DFT results

## 4H-metallic silver, [1-100]–[11-20] shear strain: +4.5%
DFT-r2SCAN results
density of states N(E) averaged over approximately EF ± 0.2 eV: 0.264 states/eV per atom
mean magnitude of the group velocity on the Fermi surface: 14.41 10⁵ m/s
energy relative to the unstrained structure: 2.494 meV per atom
shearing stress: 1.412 GPa

## BeAg2GeO4 (space group No. 82)
DFT-PBEsol results
remark: without LO-TO splitting
top zone-centre optical mode: 774 cm-1

## Mg2ZnP2 (space group No. 72)
PET-OMat-S (machine-learned potential) results
formation energy from the elements: -0.5 eV atom⁻¹

## ScSbSe3, sheet, biaxially strained in plane by -0.8%
DFT-r2SCAN results
wavenumber of the lowest-lying optical phonon at the Brillouin zone centre (negative if imaginary): 55.07 cm-1

## Mo3Au5 (space group Cmmm)
DFT-PBEsol results
formation energy from the elements: 0.3 eV atom⁻¹

## Ge2SeTe, sheet, +1.5% uniaxial strain along a shortest lattice vector
DFT-HSE06 results
calculated E_gap: 0.9 eV

## Co3Zn2Si (space group P-3m1)
DFT-r2SCAN results
volumetric mass density: 8.475 g/cm^3
mean nearest-neighbour (NN) spacing: 2.396 Å
a: 3.947 Å
cell length c: 4.873 Å
average nearest-neighbor distance at the 8-coordinate Si site: 2.404 Å

## LuWN3 (space group No. 161)
DD-RSH-CAM results
calculated E_gap: 2.4 eV